Compound & Case & Functional & Remark & Result \\
\hline
freestanding (111)-oriented nonpolar Pbcn HfO$_2$ thin film with a thickness of 5 cation layers & indexed on a 4.9 × 5.7 × 5.2 Å cell, with 2 H2O taken up on each face per 48 Å² cell & one-shot HSE06 on r2SCAN+rVV10 orbitals and geometries & the same calculation in r2SCAN+rVV10 missed its lab check; the bare film is only metastable; it may have no barrier to the lower form; only metastable & adsorption energy per H$_2$O relative to the bare film (negative if favorable) -1.665 eV \\
a free-standing (111) film of 10 cation layers cut from polar orthorhombic (Pca21) ZrO2 & polar axis c, with 4 H2O taken up on each face and 1 × (H⁺ taken off on the positive face and H⁺ added on the negative face) per 46 Å² cell & one-shot HSE06 on r2SCAN+rVV10 orbitals and geometries & not checked against measurements; the bare film is only metastable & E$_{ads}$(H$_2$O) per cell vs. the bare slab (negative = favourable) -8.865 eV \\
a free-standing (100) film of 8 cation layers cut from tetragonal (P42/nmc) Hf0.5Zr0.5O2 & indexed on a 3.6 × 3.6 × 5.2 Å cell, Hf and Zr in alternate planes, with 1 × (O replaced by 2 Cl) on each face per 37 Å² cell & one-shot HSE06 on r2SCAN+rVV10 orbitals and geometries & not checked against measurements; the bare film is only metastable & substitution energy per O replaced with 2 Cl, relative to the clean slab, with HCl as reactant and H$_2$O as by-product (negative if exothermic) -2.611 eV; ionisation energy minus that of the adsorbate-free film (taken from the bulk valence band edge, mean of both sides) 1.78 eV \\